dissociative electron attachment to gas-phase BOCl2 yielding BCl2⁻ + O / r²SCAN-D4//ωB97X-D3(BJ) (remark: not checked against measurements) / thermochemical threshold at 0 K 4.78 eV